Q: What does DFT-r2SCAN give for an O atom (bonded to 1 Ga and 3 Zn; 3.39 Å from the defect) at an O vacancy (charge +2; the missing O was bonded to 2 Ga and 2 Zn; nearest metals Ga at 2.1 Å, Zn at 2.2 Å, Zn at 2.5 Å, Ga at 2.6 Å and Ga at 3.4 Å) in non-crystalline In–Ga–Zn oxide with [In]:[Ga]:[Zn] = 1:2:1 (remark: not checked against measurements; a learned potential made the glass; without the cell's charged background, about 0.2 eV higher per unit of positive charge; with the core hole its sign may differ)?
A: The initial-state O 1s binding-energy shift (relative to its element's mean in the defect-free film) is 1.07 eV and the initial-state O 1s binding-energy shift (relative to the same atom without the defect) is 0.04 eV.

Task: estimate the DFT-r2SCAN result for an O atom (bonded to 2 Ga and 1 Zn; 3.11 Å from the defect) at an O vacancy (charge 0; the missing O was bonded to 2 Ga and 1 Zn; nearest metals Ga at 1.7 Å, Zn at 1.7 Å, Ga at 2.4 Å, Ga at 3.2 Å and Ga at 3.5 Å) in amorphous gallium zinc oxide with an atomic Ga:Zn ratio of 2:1 (remark: not checked against measurements; a learned potential made the glass; with the core hole its sign may differ).
Answer: initial-state O 1s binding-energy shift (relative to its element's mean in the defect-free film) 0.12 eV and initial-state O 1s binding-energy shift (relative to the same atom without the defect) 0.39 eV

Q: What does DFT-r2SCAN give for an O atom (bonded to 4 In; 3.19 Å from the defect) at an O vacancy (charge +2; the missing O was bonded to 2 In and 1 Ga; nearest metals Ga at 2.0 Å, In at 2.3 Å, In at 2.5 Å, Ga at 2.7 Å and In at 3.0 Å) in amorphous In-Ga oxide (In:Ga = 2:1) (remark: not checked against measurements; a learned potential made the glass; without the cell's charged background, about 0.2 eV higher per unit of positive charge; with the core hole its sign may differ)?
A: The initial-state O 1s binding-energy shift (relative to its element's mean in the defect-free film) is 0.12 eV and the initial-state O 1s binding-energy shift (relative to the same atom without the defect) is -0.07 eV.

Q: What does DFT-r2SCAN give for an O atom (bonded to 3 In and 1 Zn; 3.47 Å from the defect) at an O vacancy (charge +2; the missing O was bonded to 3 In and 1 Zn; nearest metals In at 2.2 Å, In at 2.4 Å, In at 2.4 Å, Zn at 2.9 Å and Ga at 3.5 Å) in amorphous In-Ga-Zn oxide (In:Ga:Zn = 2:1:1) (remark: not checked against measurements; a learned potential made the glass; includes a lasting rearrangement of the glass; without the cell's charged background, about 0.2 eV higher per unit of positive charge; with the core hole its sign may differ)?
A: The initial-state O 1s binding-energy shift (relative to its element's mean in the defect-free film) is 0.26 eV and the initial-state O 1s binding-energy shift (relative to the same atom without the defect) is 0.23 eV.

Q: What does DFT-r2SCAN give for an O atom (bonded to 4 In; 3.70 Å from the defect) at an O vacancy holding one H (charge +1; as H on metal; the missing O was bonded to 3 In and 1 Ga; nearest metals In at 2.1 Å, Ga at 2.2 Å, In at 2.2 Å, In at 2.5 Å and In at 3.4 Å) in amorphous indium gallium oxide with an atomic In:Ga ratio of 3:1 (remark: not checked against measurements; a learned potential made the glass; without the cell's charged background, about 0.2 eV higher per unit of positive charge; with the core hole its sign may differ)?
A: The initial-state O 1s binding-energy shift (relative to its element's mean in the defect-free film) is -0.03 eV and the initial-state O 1s binding-energy shift (relative to the same atom without the defect) is 0.06 eV.

Task: estimate the DFT-r2SCAN result for an O atom (bonded to 1 Ga and 2 Zn; 3.24 Å from the defect) at an O vacancy holding one H (charge -1; as H on metal; the missing O was bonded to 1 Ga and 2 Zn; nearest metals Zn at 1.3 Å, Zn at 2.0 Å, Ga at 2.7 Å, Ga at 3.2 Å and Ga at 3.4 Å) in amorphous gallium zinc oxide with an atomic Ga:Zn ratio of 1:2 (remark: not checked against measurements; a learned potential made the glass; metals trap two of the electrons, and in HSE06 such forms are almost never as stable as charge +1; without the cell's charged background, about 0.2 eV higher per unit of positive charge; with the core hole its sign may differ).
Answer: initial-state O 1s binding-energy shift (relative to its element's mean in the defect-free film) 0.06 eV and initial-state O 1s binding-energy shift (relative to the same atom without the defect) -0.04 eV

Task: estimate the DFT-r2SCAN result for an O atom (bonded to 2 Ga and 1 Zn; to 2 Ga and 2 Zn without the defect; 3.43 Å from the defect) at an O vacancy holding two H (charge 0; as two H on metals; the missing O was bonded to 2 Ga and 1 Zn; nearest metals Ga at 1.7 Å, Ga at 2.0 Å, Zn at 2.4 Å, Zn at 3.0 Å and Zn at 3.3 Å) in amorphous gallium zinc oxide with an atomic Ga:Zn ratio of 1:1 (remark: not checked against measurements; a learned potential made the glass; with the core hole its sign may differ).
Answer: initial-state O 1s binding-energy shift (relative to its element's mean in the defect-free film) -0.28 eV and initial-state O 1s binding-energy shift (relative to the same atom without the defect) -0.77 eV

Task: estimate the DFT-r2SCAN result for an O atom (bonded to 2 In and 2 Zn; 3.90 Å from the defect) (the higher in shift of 2 such) at an O vacancy with one H 4.1 Å away (charge -1; as H on metal; the missing O was bonded to 1 In and 3 Zn; the metals nearest to the vacant site are In at 1.4 Å, Zn at 1.8 Å, Zn at 2.1 Å, Zn at 2.7 Å and Zn at 3.3 Å) in amorphous indium zinc oxide with an atomic In:Zn ratio of 1:3 (remark: not checked against measurements; a learned potential made the glass; it may ionize in a larger cell; metals trap two of the electrons, and in HSE06 such forms are almost never as stable as charge +1; without the cell's charged background, about 0.2 eV higher per unit of positive charge; with the core hole its sign may differ).
Answer: initial-state O 1s binding-energy shift (relative to its element's mean in the defect-free film) 0.16 eV and initial-state O 1s binding-energy shift (relative to the same atom without the defect) 0.00 eV

Task: estimate the DFT-r2SCAN result for an O atom (bonded to 3 In and 1 Zn; 3.62 Å from the defect) at an O vacancy holding two H (charge 0; as two H on metals; the missing O was bonded to 2 Ga and 1 Zn; nearest metals Ga at 1.6 Å, Ga at 2.1 Å, Zn at 2.1 Å, Ga at 3.2 Å and In at 3.5 Å) in non-crystalline In–Ga–Zn oxide with [In]:[Ga]:[Zn] = 10:1:1 (remark: not checked against measurements; a learned potential made the glass; includes a lasting rearrangement of the glass; with the core hole its sign may differ).
Answer: initial-state O 1s binding-energy shift (relative to its element's mean in the defect-free film) 0.49 eV and initial-state O 1s binding-energy shift (relative to the same atom without the defect) 0.10 eV

Q: What does DFT-r2SCAN give for an O atom (bonded to 4 In; to 3 In without the defect; 2.53 Å from the defect) at interstitial H (charge -1; as H on metal; nearest metals In at 1.7 Å, In at 3.1 Å, In at 3.1 Å, In at 3.2 Å and In at 3.5 Å) in amorphous In2O3 (remark: not checked against measurements; a learned potential made the glass; usually not the lowest form at this charge; includes a lasting rearrangement of the glass; without the cell's charged background, about 0.2 eV higher per unit of positive charge; with the core hole its sign may differ)?
A: The initial-state O 1s binding-energy shift (relative to its element's mean in the defect-free film) is 0.06 eV and the initial-state O 1s binding-energy shift (relative to the same atom without the defect) is 0.06 eV.

Q: What does DFT-r2SCAN give for an O atom (bonded to 3 Ga; 3.71 Å from the defect) at interstitial H (charge -1; as H on metal; nearest metals Ga at 1.6 Å, Ga at 2.3 Å, Ga at 2.8 Å, Ga at 2.9 Å and Zn at 3.0 Å) in amorphous gallium zinc oxide with an atomic Ga:Zn ratio of 5:1 (remark: not checked against measurements; a learned potential made the glass; usually not the lowest form at this charge; without the cell's charged background, about 0.2 eV higher per unit of positive charge; with the core hole its sign may differ)?
A: The initial-state O 1s binding-energy shift (relative to its element's mean in the defect-free film) is -0.08 eV and the initial-state O 1s binding-energy shift (relative to the same atom without the defect) is -0.63 eV.

Q: What does DFT-r2SCAN give for an O atom (bonded to 2 In and 1 Zn; 2.43 Å from the defect) at an O vacancy holding two H (charge +2; as one H on metal and a hydroxyl; the missing O was bonded to 2 In and 1 Ga; nearest metals Ga at 1.8 Å, In at 2.1 Å, In at 2.5 Å, Ga at 2.9 Å and Zn at 3.1 Å) in non-crystalline In–Ga–Zn oxide with [In]:[Ga]:[Zn] = 2:3:1 (remark: not checked against measurements; a learned potential made the glass; without the cell's charged background, about 0.2 eV higher per unit of positive charge; with the core hole its sign may differ)?
A: The initial-state O 1s binding-energy shift (relative to its element's mean in the defect-free film) is 0.10 eV and the initial-state O 1s binding-energy shift (relative to the same atom without the defect) is 0.47 eV.

Task: estimate the DFT-r2SCAN result for an O atom (bonded to 3 In and 1 Zn; to 2 In and 1 Zn without the defect; 3.06 Å from the defect) at an O vacancy with one H 4.0 Å away (charge -1; as H on metal; the missing O was bonded to 4 In; the metals nearest to the vacant site are In at 1.7 Å, In at 1.9 Å, In at 2.0 Å, Zn at 3.7 Å and Ga at 3.8 Å) in non-crystalline In–Ga–Zn oxide with [In]:[Ga]:[Zn] = 4:1:1 (remark: not checked against measurements; a learned potential made the glass; metals trap two of the electrons, and in HSE06 such forms are almost never as stable as charge +1; without the cell's charged background, about 0.2 eV higher per unit of positive charge; with the core hole its sign may differ).
Answer: initial-state O 1s binding-energy shift (relative to its element's mean in the defect-free film) 0.04 eV and initial-state O 1s binding-energy shift (relative to the same atom without the defect) 0.21 eV

Task: estimate the DFT-r2SCAN result for an O atom (bonded to 2 In and 2 Zn; 3.95 Å from the defect) at an O vacancy (charge +2; the missing O was bonded to 5 Zn; nearest metals Zn at 2.0 Å, Zn at 2.1 Å, Zn at 2.1 Å, Zn at 2.5 Å and Zn at 2.5 Å) in amorphous indium zinc oxide with an atomic In:Zn ratio of 1:2 (remark: not checked against measurements; a learned potential made the glass; includes a lasting rearrangement of the glass; without the cell's charged background, about 0.2 eV higher per unit of positive charge; with the core hole its sign may differ).
Answer: initial-state O 1s binding-energy shift (relative to its element's mean in the defect-free film) 0.09 eV and initial-state O 1s binding-energy shift (relative to the same atom without the defect) -0.15 eV

Task: estimate the DFT-r2SCAN result for an O atom (bonded to 4 Zn; 3.88 Å from the defect) at interstitial H (charge -1; as a hydroxyl; nearest metals Zn at 2.4 Å, Ga at 2.4 Å, Zn at 2.5 Å, Zn at 2.7 Å and Zn at 2.7 Å) in amorphous gallium zinc oxide with an atomic Ga:Zn ratio of 1:5 (remark: not checked against measurements; a learned potential made the glass; metals trap two of the electrons, and in HSE06 such forms are almost never as stable as charge +1; includes a lasting rearrangement of the glass; without the cell's charged background, about 0.2 eV higher per unit of positive charge; with the core hole its sign may differ).
Answer: initial-state O 1s binding-energy shift (relative to its element's mean in the defect-free film) -0.20 eV and initial-state O 1s binding-energy shift (relative to the same atom without the defect) 0.24 eV

Task: estimate the DFT-r2SCAN result for an O atom (bonded to 3 In and 1 Ga; 3.62 Å from the defect) at an O vacancy (charge +2; the missing O was bonded to 2 Ga; nearest metals Ga at 1.9 Å, Ga at 2.7 Å, Ga at 2.8 Å, In at 2.8 Å and Ga at 3.1 Å) in amorphous In-Ga oxide (In:Ga = 1:2) (remark: not checked against measurements; a learned potential made the glass; without the cell's charged background, about 0.2 eV higher per unit of positive charge; with the core hole its sign may differ).
Answer: initial-state O 1s binding-energy shift (relative to its element's mean in the defect-free film) -0.39 eV and initial-state O 1s binding-energy shift (relative to the same atom without the defect) -0.01 eV